Computed values

Task: estimate the r²SCAN+rVV10 result for Hf0.5Zr0.5O2 in the monoclinic P21/c phase with cation-site fractions of 6.25% Y and 3.12% Ge and a compensating O-site vacancy fraction of 1.56% (stress-free, one quasi-random Zr15Hf14Y2GeO63 cell).
Answer: mean Bader charge of Y 2.24 e, mean Bader charge of Hf 2.72 e, mean Bader charge of Zr 2.68 e, mean Bader charge of Ge 2.46 e and mean Bader charge of O -1.35 e

Q: What does r²SCAN+rVV10 give for polar orthorhombic (Pca21) Hf0.5Zr0.5O2 with Y on 12.5% of the cation sites and Nb on 12.5% of the cation sites (stress-free, one quasi-random Hf12Zr12Y4Nb4O64 cell)?
A: The mean Bader charge of Y is 2.25 e, the mean Bader charge of Hf is 2.73 e, the mean Bader charge of Zr is 2.69 e, the mean Bader charge of Nb is 2.87 e and the mean Bader charge of O is -1.34 e.

Task: estimate the r²SCAN+rVV10 result for monoclinic (P21/c) HfO2 with Y on 6.25% of the cation sites, compensating vacancies on 1.56% of the O sites and uncompensated vacancies on 3.12% of the O sites (stress-free, one quasi-random Hf30Y2O61 cell).
Answer: mean Bader charge of Y 2.23 e, mean Bader charge of Hf 2.63 e and mean Bader charge of O -1.37 e

Q: What does r²SCAN+rVV10 give for antipolar orthorhombic (Pbca) ZrO2 with Y on 6.25% of the cation sites and compensating vacancies on 1.56% of the O sites (clamped to the polar phase's (111) plane at +2% biaxial strain, in its own lowest orientation, one quasi-random Zr30Y2O63 cell)?
A: The mean Bader charge of Y is 2.25 e, the mean Bader charge of Zr is 2.69 e and the mean Bader charge of O is -1.35 e.

Q: What does r²SCAN+rVV10 give for ZrO2 in the monoclinic P21/c structure, Y content 6.25% of cation sites, oxygen-vacancy content 1.56% compensating and 3.12% uncompensated, per oxygen site (stress-free, one quasi-random Zr30Y2O61 cell)?
A: The mean Bader charge of Y is 2.24 e, the mean Bader charge of Zr is 2.59 e and the mean Bader charge of O is -1.35 e.

Q: What does r²SCAN+rVV10 give for vacancy-compensated antipolar Pbca-ZrO2 (3.12 cation% Y, 3.12 cation% Ga, 1.56% of O sites vacant) (stress-free, one quasi-random Zr30YGaO63 cell)?
A: The mean Bader charge of Y is 2.25 e, the mean Bader charge of Zr is 2.69 e, the mean Bader charge of Ga is 2.00 e and the mean Bader charge of O is -1.35 e.

Task: estimate the r²SCAN+rVV10 result for O-deficient, Y-doped monoclinic Hf0.5Zr0.5O2 (P21/c), 6.25% of cation sites holding Y and 1.56% of O sites empty for charge neutrality (clamped to the polar phase's (001) plane at +3% biaxial strain, in its own lowest orientation, one quasi-random Hf15Zr15Y2O63 cell).
Answer: mean Bader charge of Y 2.25 e, mean Bader charge of Hf 2.72 e, mean Bader charge of Zr 2.68 e and mean Bader charge of O -1.36 e

Task: estimate the r²SCAN+rVV10 result for tetragonal (P42/nmc) HfO2 with Y on 6.25% of the cation sites, Si on 3.12% of the cation sites and compensating vacancies on 1.56% of the O sites (stress-free, one quasi-random Hf29Y2SiO63 cell).
Answer: mean Bader charge of Y 2.27 e, mean Bader charge of Hf 2.74 e, mean Bader charge of Si 3.30 e and mean Bader charge of O -1.38 e

Q: What does r²SCAN+rVV10 give for polar orthorhombic (Pca21) ZrO2 with Y on 6.25% of the cation sites and Nb on 6.25% of the cation sites (clamped to the polar phase's (001) plane at 0% biaxial strain, in its own lowest orientation, one quasi-random Zr28Y2Nb2O64 cell)?
A: The mean Bader charge of Y is 2.25 e, the mean Bader charge of Zr is 2.69 e, the mean Bader charge of Nb is 2.88 e and the mean Bader charge of O is -1.34 e.

Q: What does r²SCAN+rVV10 give for the P21/c monoclinic phase of HfO2 with Y dopants on 6.25% of cation sites and Nb co-dopants on 6.25% (clamped to the polar phase's (001) plane at 0% biaxial strain, in its own lowest orientation, one quasi-random Hf28Y2Nb2O64 cell)?
A: The mean Bader charge of Y is 2.23 e, the mean Bader charge of Hf is 2.72 e, the mean Bader charge of Nb is 2.88 e and the mean Bader charge of O is -1.35 e.

Task: estimate the r²SCAN+rVV10 result for vacancy-compensated antipolar Pbca-Hf0.5Zr0.5O2 (12.5 cation% Y, 6.25 cation% Ti, 3.12% of O sites vacant) (stress-free, one quasi-random Hf13Zr13Y4Ti2O62 cell).
Answer: mean Bader charge of Y 2.25 e, mean Bader charge of Hf 2.72 e, mean Bader charge of Zr 2.68 e, mean Bader charge of Ti 2.30 e and mean Bader charge of O -1.35 e

Q: What does r²SCAN+rVV10 give for the tetragonal P42/nmc phase of HfO2 with 6.25% of its cations replaced by Y, one adjacent cation plane after another along the c axis of the polar phase, and 1.56% of its O atoms removed for charge neutrality (stress-free, Hf30Y2O63 cell)?
A: The mean Bader charge of Y is 2.26 e, the mean Bader charge of Hf is 2.74 e and the mean Bader charge of O is -1.37 e.